compound, space group, case, functional, remark, result
Sc4RuZnGa2, R-3m, -, DFT (LDA), -, "near-Fermi-level density of states (DOS, window half-width ≈ 0.4 eV) 0.502 states/eV per atom"
Ba2CuO3, #71, "O-site Br (Br_O) (next to 2 Cu), 1 in 15", DFT-HSE06, "doubtful: the cells may differ in a second way, such as a distortion that only some of them made, so their differences needn't come from the stated change", "near-Fermi-level density of states (DOS, window half-width ≈ 0.4 eV) 0.001 states/eV per atom"
face-centered cubic palladium, -, "substitutional Si (Si_Pd), 1 in 27", r²SCAN+SOC, -, "near-Fermi-level density of states (DOS, window half-width ≈ 0.4 eV) 1.428 states/eV per atom"
TaNb2VN4, #187, "neutral Nb on the vanadium site (Nb_V), 32-atom cell", DFT-PBEsol, -, "near-Fermi-level density of states (DOS, window half-width ≈ 0.4 eV) 0.167 states/eV per atom"
TaSi2, P3112, "Sn substituting for Si, 1 in 18", LAK, -, "near-Fermi-level density of states (DOS, window half-width ≈ 0.4 eV) 0.279 states/eV per atom"
6H-barium ruthenate, -, -, TM, -, "near-Fermi-level density of states (DOS, window half-width ≈ 0.4 eV) 0.665 states/eV per atom"
Si4C, #141, "Si-site P (P_Si) (next to 2 C), 1 in 40", GFN1-xTB (tight binding), -, "near-Fermi-level density of states (DOS, window half-width ≈ 0.4 eV) 0.133 states/eV per atom"
Ru2FeAl, #166, "Ru-site Mn (Mn_Ru), 1 in 16", DFT-PBEsol, -, "near-Fermi-level density of states (DOS, window half-width ≈ 0.4 eV) 0.729 states/eV per atom; spin polarization ratio near the Fermi energy -1.84 %; net spin magnetic moment per cell 0.829 Bohr magnetons; largest local magnetic moment (spin contribution) 2.757 Bohr magnetons"
WTe3, #11, -, DFT-r2SCAN, -, "near-Fermi-level density of states (DOS, window half-width ≈ 0.4 eV) 0.388 states/eV per atom"
Ba5Ca, #189, -, BEEF-vdW, -, "near-Fermi-level density of states (DOS, window half-width ≈ 0.4 eV) 1.732 states/eV per atom"
Au4Ag, #87, -, DFT-HSE06, -, "near-Fermi-level density of states (DOS, window half-width ≈ 0.4 eV) 0.228 states/eV per atom"
L12 FePd3, -, "Pd-site Ta (Ta_Pd), 1 in 24", DFT-PBEsol, "doubtful: the average over energy may be far from the value at the Fermi level itself, and can even change the other way", "near-Fermi-level density of states (DOS, window half-width ≈ 0.4 eV) 0.972 states/eV per atom; spin polarization ratio near the Fermi energy -53.81 %"
LaHfRh2, #123, "neutral La on the Hf site (La_Hf), 32-atom cell", DFT-PBEsol, -, "near-Fermi-level density of states (DOS, window half-width ≈ 0.4 eV) 0.768 states/eV per atom"
PtNi4CuAl6, #99, "neutral Ni vacancy (V_Ni) (site 2 of 4), 24-atom cell", vdW-DF2, -, "near-Fermi-level density of states (DOS, window half-width ≈ 0.4 eV) 0.348 states/eV per atom"
Ti2V13W12, I4/mmm, close pair, DFT-r2SCAN, -, "near-Fermi-level density of states (DOS, window half-width ≈ 0.4 eV) 1.060 states/eV per atom; E_int of the pair (< 0 for attraction) -0.047 eV"
Y3Pd2In3, #157, "neutral Y vacancy (V_Y), 24-atom cell", DFT-PBEsol, -, "near-Fermi-level density of states (DOS, window half-width ≈ 0.4 eV) 0.619 states/eV per atom"
Ba2NiCu, R3m, "neutral Cu-on-Ni antisite, 28-atom cell", DFT-HSE06, -, "near-Fermi-level density of states (DOS, window half-width ≈ 0.4 eV) 0.640 states/eV per atom"
SrAl3Si, #107, "Si-site Sb (Sb_Si), 1 in 5", DFT-PBEsol, -, "near-Fermi-level density of states (DOS, window half-width ≈ 0.4 eV) 0.433 states/eV per atom"
Zr3Co2Zn, #123, -, DFT-PBEsol, -, "near-Fermi-level density of states (DOS, window half-width ≈ 0.4 eV) 0.928 states/eV per atom"
TiAu4, #12, "Au-site As (As_Au), 1 in 24", DFT-HSE06, -, "near-Fermi-level density of states (DOS, window half-width ≈ 0.4 eV) 0.348 states/eV per atom"
Ag3BiSe4, #121, "Ag-site Mg (Mg_Ag) (site 1 of 2), 1 in 12", r²SCAN+SOC, -, "near-Fermi-level density of states (DOS, window half-width ≈ 0.4 eV) 0.512 states/eV per atom"
cobalt(II) telluride, #129, "Te-site Br (Br_Te), 1 in 16", r²SCAN+rVV10, -, "near-Fermi-level density of states (DOS, window half-width ≈ 0.4 eV) 0.849 states/eV per atom"
In3Bi3S8, #166, -, TM, -, "near-Fermi-level density of states (DOS, window half-width ≈ 0.4 eV) 0.240 states/eV per atom"
PdAu6Cu, #123, -, OFR2, -, "near-Fermi-level density of states (DOS, window half-width ≈ 0.4 eV) 0.319 states/eV per atom"